Calculated properties

* ZrAl2PbO6 (space group P4/mmm, tetragonal): AM05 volume per atom 10.1 Å³ per atom
* ε-nickel nitride, (10-10) plane strained biaxially by +1%: SevenNet-l3i5 (machine-learned potential) volume per atom 9.9 Å³ per atom